Computed values

At the MS1 level, orthorhombic Mg4La2NiAu(110) (Amm2, no. 38) (film thickness 9.7 Å) shows a work function of 3.40 eV.